First-principles data

1. Ir(111) surface with a 1/4 ML (2×2) oxygen overlayer in fcc hollow sites, surface Ir atom (bonded to 9 Ir, and to Cl of the adsorbate; 1.2 Å below the adsorbate-free surface's top heavy atom) beside intact adsorbed GeCl4, adsorbed at an areal density of 0.98/nm²: r²SCAN+rVV10 (remark: at best metastable, as a reacted form is lower) Ir-Ir bond length (min) 2.70 angstrom, longest Ir–Ir bond length 2.75 angstrom, d(Ir–Cl_ads) 2.40 angstrom